Computed values

triclinic Bi<sub>2</sub>BrCl<sub>5</sub> (No. 1) by PBE -> density 3.58 g/cm3, formation energy ΔE<sub>cp</sub> relative to the most competing phases 0 meV per atom, E<sub>coh</sub> per atom 2.69 eV per atom
rhombohedral MnZnSb (No. 160) by r2SCAN -> density 6.56 g/cm3, formation energy ΔE<sub>cp</sub> relative to the most competing phases 111 meV per atom, E<sub>coh</sub> per atom 2.47 eV per atom, density of states at the Fermi level 0.30 per eV per atom; vs experiment: MnZnSb (ZrSiSe type, P4/nmm): density 7.11 g/cm³ (refined occupancies Mn 0.889, Zn 0.942, X-ray diffraction)
orthorhombic BeZrN<sub>2</sub> (No. 62) by r2SCAN -> density 5.69 g/cm3, E<sub>coh</sub> per atom 6.29 eV per atom
orthorhombic V<sub>2</sub>O<sub>5</sub> (vanadium pentoxide) (No. 43) by r2SCAN -> density 2.23 g/cm3, formation energy ΔE<sub>cp</sub> relative to the most competing phases 40 meV per atom, E<sub>coh</sub> per atom 5.79 eV per atom; vs experiment: V2O5 (orthorhombic, Pmmn): density 3.35 g/cm³, cohesive energy 3802 kJ/mol (atomization energy at 0 K)
LiZrSb (P4/nmm) by r2SCAN -> density 5.02 g/cm3, E<sub>coh</sub> per atom 3.84 eV per atom, density of states at the Fermi level 0.66 per eV per atom
monoclinic MgSO<sub>3</sub>·5H<sub>2</sub>O (No. 8) by r2SCAN+rVV10 -> density 1.70 g/cm3, formation energy ΔE<sub>cp</sub> relative to the most competing phases 44 meV per atom, E<sub>coh</sub> per atom 3.86 eV per atom
rhombohedral TmPtCu<sub>3</sub>In (No. 160) by r2SCAN -> density 11.75 g/cm3, formation energy ΔE<sub>cp</sub> relative to the most competing phases 24 meV per atom, density of states at the Fermi level 0.41 per eV per atom
Li2Be5H12 (P-4) by r2SCAN -> density 0.73 g/cm3, formation energy ΔE<sub>cp</sub> relative to the most competing phases 43 meV per atom
monoclinic Rb<sub>2</sub>Sn<sub>2</sub>O<sub>3</sub> (No. 12) by PBE -> density 4.40 g/cm3, formation energy ΔE<sub>cp</sub> relative to the most competing phases -67 meV per atom, E<sub>coh</sub> per atom 3.88 eV per atom
monoclinic BaZnH<sub>4</sub> (No. 11) by r2SCAN -> density 4.09 g/cm3, E<sub>coh</sub> per atom 2.57 eV per atom
tetragonal CsCo<sub>2</sub>O<sub>4</sub> (No. 82) by r2SCAN -> density 3.90 g/cm3, formation energy ΔE<sub>cp</sub> relative to the most competing phases 141 meV per atom, E<sub>coh</sub> per atom 4.36 eV per atom
orthorhombic AgClF (No. 65) by r2SCANh -> density 4.46 g/cm3
hexagonal NaBaP (No. 189) by r2SCAN -> density 3.72 g/cm3, E<sub>coh</sub> per atom 3.15 eV per atom
ScIr3B4 (P63/m) by PBE -> density 12.70 g/cm3, formation energy ΔE<sub>cp</sub> relative to the most competing phases -69 meV per atom, E<sub>coh</sub> per atom 6.97 eV per atom, density of states at the Fermi level 0.12 per eV per atom
WRu3Ga2 (C2/m), no spin by r2SCAN -> density 12.41 g/cm3, E<sub>coh</sub> per atom 5.73 eV per atom, density of states at the Fermi level 0.064 per eV per atom
monoclinic SrTiGeO<sub>5</sub> (No. 9) by r2SCAN -> density 4.68 g/cm3, formation energy ΔE<sub>cp</sub> relative to the most competing phases -19 meV per atom, E<sub>coh</sub> per atom 5.93 eV per atom
hexagonal CeYGa<sub>4</sub> (No. 191) by r2SCAN -> density 6.47 g/cm3, formation energy ΔE<sub>cp</sub> relative to the most competing phases 7 meV per atom, E<sub>coh</sub> per atom 3.99 eV per atom, density of states at the Fermi level 0.87 per eV per atom
Rb4Fe4O7F2 (P321) by r2SCAN -> density 3.61 g/cm3, formation energy ΔE<sub>cp</sub> relative to the most competing phases 36 meV per atom, E<sub>coh</sub> per atom 4.52 eV per atom
tetragonal RbAlSe<sub>2</sub> (No. 122) by r2SCAN+rVV10 -> density 3.82 g/cm3, formation energy ΔE<sub>cp</sub> relative to the most competing phases 64 meV per atom, E<sub>coh</sub> per atom 3.79 eV per atom
orthorhombic LaLu<sub>2</sub>AcTe<sub>6</sub> (No. 38) by r2SCAN -> density 7.27 g/cm3, formation energy ΔE<sub>cp</sub> relative to the most competing phases 3 meV per atom, E<sub>coh</sub> per atom 4.71 eV per atom
monoclinic Ni<sub>9</sub>Al<sub>2</sub>O<sub>12</sub> (No. 12) by r2SCAN+U -> density 6.08 g/cm3, formation energy ΔE<sub>cp</sub> relative to the most competing phases 47 meV per atom
tetragonal CrMoO<sub>4</sub> (No. 113) by r2SCAN+U -> density 5.53 g/cm3, formation energy ΔE<sub>cp</sub> relative to the most competing phases -24 meV per atom
hexagonal KHgBi (No. 187) by LDA -> density 7.09 g/cm3, density of states at the Fermi level 0.075 per eV per atom
orthorhombic LiCr<sub>2</sub>O<sub>4</sub> (No. 31) by r2SCAN+U -> density 4.37 g/cm3, formation energy ΔE<sub>cp</sub> relative to the most competing phases 15 meV per atom, density of states at the Fermi level 0.26 per eV per atom